Simulation summary

Compound  Symmetry  Case  Method  Remark  Result
Ta₂O₅(010)  Pmmn  film thickness 19.7 Å  DFT-PBE  -  surface energy 0.60 J/m2
YFe₂Si₂(100)  I4/mmm  film thickness 7.8 Å  DFT-PBE  doubtful  density of states within about 0.2 eV of the Fermi level 1.211 states/eV per atom
HfN(101̄0)  P6₃/mmc  film thickness 5.4 Å  DFT (LDA)  -  surface energy 2.66 J/m2
A-type Sc₂O₃  -  N replacing O (6-fold site), doped with 16.7% nitrogen  DFT-r2SCAN  -  net spin moment of the cell 1 μB; largest spin moment on one atom 0.555 μB